Simulation summary

Mo(CO)6 on the unpassivated (111) face of bixbyite-phase Y2O3 (associative (non-dissociative) adsorption at 0.52 nm⁻²) was studied in r2SCAN+rVV10, where its shortest bond length between an O atom of the adsorbate and an Y atom of the surface equals 2.38 Å, its shortest bond length between an C atom of the adsorbate and an O atom of the surface equals 1.35 Å, its maximum change in Mo–C bond length upon adsorption equals 0.204 Å and its maximum change in C–O bond length upon adsorption equals 0.110 Å.